Calculated properties

Formula  Symmetry  System  Theory  Remark  Substitution energy [eV]
WSeS (tungsten sulfoselenide)  P-6m2, no. 187  Sb incorporated on the S sublattice (site 1 of 2), 1/12 substitution  GGA-PBE  doubtful: it includes the strain energy of another functional's geometry  2.75
rock-salt niobium monocarbide  -  Sn incorporated on the Nb sublattice, 1/16 substitution  GGA-PBEsol  -  5.58
LaLuTa2O8  C2  Hf substituting for Ta (site 1 of 2), 1 in 4  GGA-PBE  doubtful  0.90
SiGe  R-3m, no. 166  Ga incorporated on the Si sublattice, 1/14 substitution  MACE-MPA-0+D3(BJ) (machine-learned potential)  -  0.19
Si3C  R3m, no. 160  As incorporated on the Si sublattice (next to 3 C), 1/21 substitution  r²SCAN  -  1.13
WC-type niobium nitride  -  O incorporated on the N sublattice, 1-in-18 doping, with +1.5% equibiaxial strain parallel to (0001)  MACE-MPA-0 (machine-learned potential)  -  -0.67
V3Co2NiSi3  P3m1  Zn substituting for Ni, 1 in 4  GGA-PBE  -  2.16
SnPb3TeSe3  Cm, no. 8  Bi incorporated on the Te sublattice, 1/4 substitution  GGA-PBEsol  doubtful: it includes the strain energy of another functional's geometry  1.14
pyrochlore yttrium pyrogermanate  -  Bi incorporated on the Ge sublattice, 1/8 substitution  r²SCAN  doubtful: it includes the strain energy of another functional's geometry  4.11
rutile-type silica  -  Al incorporated on the Si sublattice, 1/8 substitution  PBE+D3(BJ)  doubtful: it includes the strain energy of another functional's geometry  0.78
ZrTiP2Cl2  -  Ga substituting for Ti in a sheet, 1 in 6  GGA-PBEsol  -  2.22
MoTe2 (molybdenum ditelluride)  -  Se incorporated on the Te sublattice in a sheet, 1/24 substitution  GGA-PBE  doubtful: it includes the strain energy of another functional's geometry  -0.62
stannite-type CuZn2GaS4  -  Ag incorporated on the Zn sublattice, 1/8 substitution  r²SCAN  -  2.12
ZrTi3Si8 (zirconium titanium silicide)  Amm2, no. 38  Ge incorporated on the Si sublattice (next to 4 Si and 4 Ti), 1/24 substitution  GGA-PBEsol  -  0.31
CoAg2Al3  P3m1  Ge substituting for Al (site 3 of 3), 1 in 12  SevenNet-0 (machine-learned potential)  -  0.19
InGaAl2N4  Cm  Ge substituting for Al (site 2 of 4), 1 in 8  GGA-PBEsol  -  3.68
TaNbSi4 (tantalum niobium silicide)  P2, no. 3  W incorporated on the Nb sublattice (site 1 of 2), 1/6 substitution  PET-OMAD-S (machine-learned potential)  -  0.86
HfNbN2 (hafnium niobium nitride)  P-6m2, no. 187  C incorporated on the N sublattice, 1/18 substitution  SevenNet-0 (machine-learned potential)  -  1.41
TiAs  P63/mmc  Ta substituting for Ti, 1 in 16  PET-MAD-S 1.6 (machine-learned potential)  -  1.33
Ta-Ir-Co compound TaIrCo2  P4/mmm, no. 123  Au incorporated on the Ir sublattice, 1/8 substitution  PET-MAD-S 1.6 (machine-learned potential)  -  1.17
MoSeTe  P-6m2, no. 187  Nb incorporated on the Mo sublattice (next to 6 Se), 1/8 substitution  r²SCAN+rVV10  doubtful: it includes the strain energy of another functional's geometry  -1.06
thortveitite-type yttrium pyrosilicate  -  Sb incorporated on the Si sublattice, 1/6 substitution  GGA-PBE  doubtful: it includes the strain energy of another functional's geometry  6.32
wurtzite zinc sulphide  -  Cl incorporated on the S sublattice, 1/18 substitution  r²SCAN  -  2.16
Cd4Se3Te  Cm, no. 8  Br incorporated on the Se sublattice (site 2 of 3), 1/12 substitution  DFT-LDA  doubtful: it includes the strain energy of another functional's geometry  0.21